{"compound": "2H-MoTe2", "system": "copper on the molybdenum site", "method": "r2SCAN+rVV10 with HSE06 band edges", "remark": "a charge may not be stable; such peaks were too low in GaN; this method missed its lab check on levels", "emission peak if radiative (hole capture at charge -1) [eV]": 0.69}
{"compound": "cubic ordered In0.25Al0.75P", "space_group": "P-43m, no. 215", "system": "magnesium interstitial defect, an ordered alloy", "method": "r2SCAN with HSE06 band edges", "remark": "a lower state may be missing; the guest may have taken a host atom's site; such peaks were too low in GaN", "emission peak if radiative (hole capture at charge 0) [eV]": 1.02}
{"compound": "MgAl2O4 spinel", "system": "cerium on the aluminum site", "method": "r2SCAN with HSE06 band edges", "remark": "such peaks were too low in GaN; not checked against measurements", "emission peak if radiative (hole capture at charge 0) [eV]": 2.98}
{"compound": "B4C", "space_group": "Cm", "system": "interstitial Pd", "method": "r2SCAN with HSE06 band edges", "remark": "a lower state may be missing; such peaks were too low in GaN", "emission peak if radiative (electron capture at charge +1) [eV]": 2.71}
{"compound": "monoclinic ordered Sc0.125Al0.875N", "space_group": "Cm, no. 8", "system": "gold interstitial defect, an ordered alloy", "method": "r2SCAN with HSE06 band edges", "remark": "a lower state may be missing; such peaks were too low in GaN", "emission peak if radiative (hole capture at charge -1) [eV]": 3.03}
{"compound": "zircon-type HfSiO4", "system": "iron interstitial defect", "method": "r2SCAN with HSE06 band edges", "remark": "a lower state may be missing; such peaks were too low in GaN", "emission peak if radiative (electron capture at charge +2) [eV]": 2.64}
{"compound": "orthorhombic Si2CN4", "space_group": "Aea2, no. 41", "system": "tungsten on the silicon site", "method": "r2SCAN with HSE06 band edges", "remark": "such peaks were too low in GaN", "emission peak if radiative (electron capture at charge +1) [eV]": 2.34}
{"compound": "cubic ordered AlSb0.75As0.25", "space_group": "P-43m, no. 215", "system": "tantalum on the aluminum site, an ordered alloy", "method": "r2SCAN+rVV10 with HSE06 band edges", "remark": "such peaks were too low in GaN", "emission peak if radiative (electron capture at charge +1) [eV]": 0.79}